Simulation summary

| Compound | Symmetry | Theory | Result |
|---|---|---|---|
| ScRh2Ir | Cmmm | r²SCAN | mean Bader charge (Sc) 1.53 e; mean Bader charge (Rh) -0.52 e; mean Bader charge (Ir) -0.49 e |
| Nb₂Ru₅SnB₂ | P4/mbm | r²SCAN | mean Bader charge (Nb) 1.36 e; mean Bader charge (Ru) -0.56 e; mean Bader charge (Sn) 0.52 e; mean Bader charge (B) -0.24 e |
| ErPdAs | Pnma | r²SCAN | mean Bader charge (Er) 1.66 e; mean Bader charge (Pd) -0.55 e; mean Bader charge (As) -1.11 e |
| C₁₅H₁₇N₃O₄ | P1̄ | r2SCAN+rVV10 | mean Bader charge (C) 0.43 e; mean Bader charge (H) 0.14 e; mean Bader charge (O) -1.21 e; mean Bader charge (N) -1.34 e |
| CrPd₆Sb | P4/mmm | r²SCAN | mean Bader charge (Cr) 1.00 e; mean Bader charge (Pd) -0.28 e; mean Bader charge (Sb) 0.68 e |
| C9H19NO7 | P1 | r2SCAN+rVV10 | mean Bader charge (C) 0.67 e; mean Bader charge (H) 0.19 e; mean Bader charge (O) -1.23 e; mean Bader charge (N) -1.04 e |
| Y₆AsP₂Se₃ | C2/m | r²SCAN | mean Bader charge (Y) 1.78 e; mean Bader charge (As) -1.96 e; mean Bader charge (P) -2.08 e; mean Bader charge (Se) -1.52 e |
| CaMg₂Zn₂Ga₂ | R3̄m | r²SCAN | mean Bader charge (Ca) 1.39 e; mean Bader charge (Mg) 1.46 e; mean Bader charge (Zn) -0.59 e; mean Bader charge (Ga) -1.56 e |
| BaW₂O₆ | C2/m | r2SCAN+U | mean Bader charge (Ba) 1.71 e; mean Bader charge (W) 2.84 e; mean Bader charge (O) -1.23 e |
| Sr₄AlGe₃ | Pmm2 | r²SCAN | mean Bader charge (Sr) 1.31 e; mean Bader charge (Al) -0.40 e; mean Bader charge (Ge) -1.61 e |
| CaLa₂Zn₉ | R3̄m | r²SCAN | mean Bader charge (Ca) 1.37 e; mean Bader charge (La) 1.14 e; mean Bader charge (Zn) -0.41 e |
| HfTa₂Cr₈Al | P3m1 | r²SCAN | mean Bader charge (Hf) 1.32 e; mean Bader charge (Ta) 0.61 e; mean Bader charge (Cr) -0.43 e; mean Bader charge (Al) 0.94 e |
| LiSc₂Te₃ | Immm | r2SCAN+rVV10 | mean Bader charge (Li) 0.90 e; mean Bader charge (Sc) 1.62 e; mean Bader charge (Te) -1.38 e |
| Mg₂Al₁₇ | R3̄m | r²SCAN | mean Bader charge (Mg) 1.50 e; mean Bader charge (Al) -0.18 e |
| HfNi₅Sb | P4/mmm | r²SCAN | mean Bader charge (Hf) 1.60 e; mean Bader charge (Ni) -0.35 e; mean Bader charge (Sb) 0.14 e |
| Ho₆FeSb₂ | P6̄2m | r2SCAN+rVV10 | mean Bader charge (Ho) 1.09 e; mean Bader charge (Fe) -2.50 e; mean Bader charge (Sb) -2.01 e |
| LaPd2Zn | R-3m | r²SCAN | mean Bader charge (La) 1.55 e; mean Bader charge (Pd) -0.87 e; mean Bader charge (Zn) 0.19 e |
| Rb₄NaNp₃O₁₂ | I4/mmm | r2SCAN+U | mean Bader charge (Rb) 0.86 e; mean Bader charge (Na) 0.90 e; mean Bader charge (Np) 2.86 e; mean Bader charge (O) -1.08 e |
| C₉H₁₀ClNO₃S | P1̄ | r2SCAN+rVV10 | mean Bader charge (C) 0.15 e; mean Bader charge (H) 0.12 e; mean Bader charge (O) -1.33 e; mean Bader charge (N) -1.44 e; mean Bader charge (S) 3.11 e; mean Bader charge (Cl) -0.29 e |
| Cu₁₄ZnAl | Amm2 | r²SCAN | mean Bader charge (Cu) -0.11 e; mean Bader charge (Zn) -0.04 e; mean Bader charge (Al) 1.59 e |
| Ba₅(BO₃)₃Cl | C222₁ | r²SCAN | mean Bader charge (Ba) 1.61 e; mean Bader charge (B) 2.38 e; mean Bader charge (O) -1.60 e; mean Bader charge (Cl) -0.81 e |
| Zr3Pd4Ga4 | Immm | r²SCAN | mean Bader charge (Zr) 1.52 e; mean Bader charge (Pd) -1.07 e; mean Bader charge (Ga) -0.08 e |
| Tb₄IrIn | F4̄3m | r²SCAN | mean Bader charge (Tb) 1.03 e; mean Bader charge (Ir) -2.60 e; mean Bader charge (In) -1.47 e |
| Rh₂InTe | P2₁/c | r²SCAN | mean Bader charge (Rh) -0.44 e; mean Bader charge (In) 0.63 e; mean Bader charge (Te) 0.25 e |